First-principles data

Compound; System; Theory; Remark; Result
amorphous In-Ga-O with In:Ga = 1:5; "O atom (of a hydroxyl; neighbours Ga at 1.88 Å (which has 4 O), Ga at 1.89 Å (5 O); H at 1.043 Å; 1.04 Å from the defect) at interstitial H (charge +1; as a hydroxyl; nearest metals Ga at 2.3 Å, Ga at 2.6 Å, Ga at 2.8 Å, Ga at 2.8 Å and Ga at 2.8 Å), 1 eV line broadening, absolute energy scale set by the measured peak of ZnO"; r²SCAN with a full core hole; "such values missed their lab check; a learned potential made the glass"; "X-ray absorption onset E_onset at the O K edge (0.25 Mb criterion) 534.01 eV; center of gravity of the O K-edge absorption from 528 to 548 eV 539.92 eV; position of the 1st of 3 absorption peaks at the O K edge 535.9 eV; O K-edge absorption peak energy (2nd of 3 peaks) 538.5 eV; energy position of peak 3 of 3 in the O K-edge absorption spectrum 540.9 eV"
amorphous In-Zn-O with In:Zn = 1:3; O atom (neighbours Zn at 1.94 Å (which has 4 O), Zn at 1.95 Å (4 O), Zn at 1.98 Å (4 O), Zn at 2.10 Å (4 O)), quenched, defect-free, sample ID 6, 1 eV broadening applied, energy calibrant: measured ZnO peak; r²SCAN with a full core hole; "such values missed their lab check; a learned potential made the glass"; "X-ray absorption onset E_onset at the O K edge (0.25 Mb criterion) 531.94 eV; center of gravity of the O K-edge absorption from 528 to 548 eV 538.65 eV; position of the 1st of 2 absorption peaks at the O K edge 535.1 eV; O K-edge absorption peak energy (2nd of 2 peaks) 536.8 eV"
reduced-density amorphous InGaZnO4 (ρ = 5.24 g cm⁻³); "O atom (of a hydroxyl; neighbours Ga at 1.88 Å (which has 4 O), Zn at 2.17 Å (4 O); H at 0.972 Å; 0.97 Å from the defect) at interstitial H (charge +1; as a hydroxyl; nearest metals Ga at 2.4 Å, Zn at 2.7 Å, Zn at 2.9 Å, Zn at 2.9 Å and Ga at 3.1 Å), 1 eV line broadening, absolute energy scale set by the measured peak of ZnO"; r²SCAN with half a core hole; "such values missed their lab check; a learned potential made the glass"; "X-ray absorption onset E_onset at the O K edge (0.25 Mb criterion) 533.99 eV; center of gravity of the O K-edge absorption from 528 to 548 eV 539.99 eV; O K-edge absorption peak energy (single peak) 537.5 eV"
amorphous Ga-Zn-O with Ga:Zn = 1:2; O atom (neighbours Ga at 1.84 Å (which has 4 O), Ga at 1.84 Å (4 O), Zn at 1.96 Å (4 O)), quenched, defect-free, sample ID 1, 1 eV broadening applied, energy calibrant: measured ZnO peak; r²SCAN with a full core hole; "such values missed their lab check; a learned potential made the glass"; "X-ray absorption onset E_onset at the O K edge (0.25 Mb criterion) 532.80 eV; center of gravity of the O K-edge absorption from 528 to 548 eV 538.74 eV; O K-edge absorption peak energy (single peak) 535.9 eV"
amorphous InGaZnO_x (In/Ga/Zn molar ratio 3/1/1); random O atom, defectless; LAK with a full core hole on r²SCAN geometries; "such values missed their lab check; a learned potential made the glass"; "mean O K-edge absorption onset over 64 sites (cross-section threshold 0.25 Mb, 1 eV broadening, calibrated to the measured ZnO peak) 531.79 eV; minimum O K-edge absorption onset over 64 sites (cross-section threshold 0.25 Mb, 1 eV broadening, calibrated to the measured ZnO peak) 530.61 eV; upper end of the range of oxygen K-edge onsets across 64 sites (defined at 0.25 Mb, 1 eV spectral broadening, energy axis calibrated with the measured ZnO peak) 532.82 eV; variability (1 SD) of the O K-edge absorption threshold across 64 sites 0.42 eV; average O K-edge NEXAFS onset energy (15 sites each bonded to 2 In and 1 Ga, 0.25 Mb cross-section criterion, 1 eV broadening, aligned using the experimental ZnO peak) 531.89 eV; onset energy E_onset of the O K absorption edge at 0.25 Mb (average of the 7 sites with a first coordination shell of 2 In, 1 Ga and 1 Zn, 1 eV broadening, calibrated against the measured ZnO peak) 532.06 eV"
amorphous In-Ga-Zn oxide (In:Ga:Zn = 1:4:1); O atom (neighbours Ga at 1.95 Å (which has 5 O), Ga at 1.99 Å (5 O), Ga at 2.01 Å (5 O), Ga at 2.08 Å (6 O)), defect-free, quenched sample 2, 1 eV broadening, energy scale calibrated to ZnO's measured peak; r²SCAN with half a core hole; "such values missed their lab check; a learned potential made the glass"; "X-ray absorption onset E_onset at the O K edge (0.25 Mb criterion) 533.09 eV; center of gravity of the O K-edge absorption from 528 to 548 eV 539.43 eV; position of the 1st of 2 absorption peaks at the O K edge 535.0 eV; O K-edge absorption peak energy (2nd of 2 peaks) 541.1 eV"
amorphous In-Ga-Zn oxide (In:Ga:Zn = 3:1:2); hydroxyl's O at interstitial H (charge +1); r²SCAN with a full core hole; "such values missed their lab check; a learned potential made the glass; some sites aren't minima in HSE06; some sites include a lasting rearrangement of the glass"; "mean O K-edge absorption onset over 29 sites (cross-section threshold 0.25 Mb, 1 eV broadening, calibrated to the measured ZnO peak) 533.44 eV; minimum O K-edge absorption onset over 29 sites (cross-section threshold 0.25 Mb, 1 eV broadening, calibrated to the measured ZnO peak) 532.72 eV; upper end of the range of oxygen K-edge onsets across 29 sites (defined at 0.25 Mb, 1 eV spectral broadening, energy axis calibrated with the measured ZnO peak) 534.25 eV; variability (1 SD) of the O K-edge absorption threshold across 29 sites 0.37 eV; mean O K-edge absorption onset over the 3 sites bonded to 2 In (cross-section threshold 0.25 Mb, 1 eV broadening, calibrated to the measured ZnO peak) 533.30 eV; average O K-edge NEXAFS onset energy (9 sites each bonded to 2 In and 1 Zn, 0.25 Mb cross-section criterion, 1 eV broadening, aligned using the experimental ZnO peak) 533.41 eV"
amorphous In-Ga-O with In:Ga = 1:2; O atom (neighbours Ga at 1.85 Å (which has 4 O), Ga at 1.89 Å (5 O), In at 2.28 Å (6 O)), quenched, defect-free, sample ID 1, 1 eV broadening applied, energy calibrant: measured ZnO peak; LAK with a full core hole on r²SCAN geometries; "such values missed their lab check; a learned potential made the glass"; "X-ray absorption onset E_onset at the O K edge (0.25 Mb criterion) 532.28 eV; center of gravity of the O K-edge absorption from 528 to 548 eV 538.51 eV; position of the 1st of 2 absorption peaks at the O K edge 534.3 eV; O K-edge absorption peak energy (2nd of 2 peaks) 538.6 eV"
amorphous In-Zn-O with In:Zn = 2:1; O atom (neighbours Zn at 1.94 Å (which has 4 O), In at 2.17 Å (5 O), In at 2.28 Å (5 O), In at 2.33 Å (5 O)), quenched, defect-free, sample ID 3, 1 eV broadening applied, energy calibrant: measured ZnO peak; r²SCAN with half a core hole; "such values missed their lab check; a learned potential made the glass"; "X-ray absorption onset E_onset at the O K edge (0.25 Mb criterion) 531.16 eV; center of gravity of the O K-edge absorption from 528 to 548 eV 538.55 eV; position of the 1st of 4 absorption peaks at the O K edge 533.7 eV; O K-edge absorption peak energy (2nd of 4 peaks) 537.1 eV; energy position of peak 3 of 4 in the O K-edge absorption spectrum 539.4 eV; O K-edge XAS peak position (4th of 4 peaks) 542.4 eV"
amorphous Ga-Zn oxide (Ga:Zn = 5:1); "O atom (neighbours Ga at 1.91 Å (which has 4 O), Ga at 1.92 Å (4 O), Ga at 1.95 Å (5 O); 1.63 Å from the defect) at an O vacancy (charge +2; the missing O was bonded to 2 Ga and 1 Zn; nearest metals Ga at 1.8 Å, Zn at 2.4 Å, Ga at 2.5 Å, Ga at 3.2 Å and Ga at 3.5 Å), 1 eV broadening, energy scale calibrated to ZnO's measured peak"; r²SCAN with half a core hole; "such values missed their lab check; a learned potential made the glass"; "X-ray absorption onset E_onset at the O K edge (0.25 Mb criterion) 532.49 eV; center of gravity of the O K-edge absorption from 528 to 548 eV 539.08 eV; position of the 1st of 3 absorption peaks at the O K edge 534.5 eV; O K-edge absorption peak energy (2nd of 3 peaks) 537.3 eV; energy position of peak 3 of 3 in the O K-edge absorption spectrum 540.0 eV"
amorphous Ga-Zn-O with Ga:Zn = 1:5; "O atom (of a hydroxyl; neighbours Zn at 1.99 Å (which has 4 O), Zn at 2.09 Å (4 O), Zn at 2.10 Å (4 O); H at 0.968 Å; 0.97 Å from the defect) at interstitial H (charge +1; as a hydroxyl; nearest metals Zn at 2.4 Å, Zn at 2.6 Å, Zn at 2.6 Å, Zn at 3.0 Å and Ga at 3.0 Å), 1 eV line broadening, absolute energy scale set by the measured peak of ZnO"; r²SCAN with half a core hole; "such values missed their lab check; a learned potential made the glass"; "X-ray absorption onset E_onset at the O K edge (0.25 Mb criterion) 534.09 eV; center of gravity of the O K-edge absorption from 528 to 548 eV 539.95 eV; position of the 1st of 2 absorption peaks at the O K edge 539.0 eV; O K-edge absorption peak energy (2nd of 2 peaks) 547.1 eV"
amorphous In-Ga-Zn oxide (In:Ga:Zn = 2:1:3); O atom (neighbours Ga at 1.88 Å (which has 5 O), In at 2.19 Å (6 O), In at 2.22 Å (6 O), In at 2.29 Å (6 O)), defect-free, quenched sample 5, 1 eV broadening, energy scale calibrated to ZnO's measured peak; r²SCAN with half a core hole; "such values missed their lab check; a learned potential made the glass"; "X-ray absorption onset E_onset at the O K edge (0.25 Mb criterion) 531.92 eV; center of gravity of the O K-edge absorption from 528 to 548 eV 538.82 eV; position of the 1st of 3 absorption peaks at the O K edge 534.3 eV; O K-edge absorption peak energy (2nd of 3 peaks) 537.1 eV; energy position of peak 3 of 3 in the O K-edge absorption spectrum 540.2 eV"
amorphous In-Ga-O with In:Ga = 2:1; O atom (neighbours Ga at 1.91 Å (which has 6 O), In at 2.06 Å (5 O), In at 2.12 Å (6 O)), quenched, defect-free, sample ID 5, 1 eV broadening applied, energy calibrant: measured ZnO peak; r²SCAN with a full core hole; "such values missed their lab check; a learned potential made the glass"; "X-ray absorption onset E_onset at the O K edge (0.25 Mb criterion) 531.69 eV; center of gravity of the O K-edge absorption from 528 to 548 eV 538.66 eV; position of the 1st of 4 absorption peaks at the O K edge 535.2 eV; O K-edge absorption peak energy (2nd of 4 peaks) 536.8 eV; energy position of peak 3 of 4 in the O K-edge absorption spectrum 540.0 eV; O K-edge XAS peak position (4th of 4 peaks) 544.9 eV"
amorphous InGaZnO_x (In/Ga/Zn molar ratio 2/3/1); O atom (neighbours Ga at 1.80 Å (which has 4 O), Ga at 1.89 Å (4 O), Zn at 2.14 Å (5 O)), quenched, defect-free, sample ID 7, 1 eV broadening applied, energy calibrant: measured ZnO peak; r²SCAN with a full core hole; "such values missed their lab check; a learned potential made the glass"; "X-ray absorption onset E_onset at the O K edge (0.25 Mb criterion) 532.14 eV; center of gravity of the O K-edge absorption from 528 to 548 eV 538.57 eV; position of the 1st of 3 absorption peaks at the O K edge 534.4 eV; O K-edge absorption peak energy (2nd of 3 peaks) 537.6 eV; energy position of peak 3 of 3 in the O K-edge absorption spectrum 545.2 eV"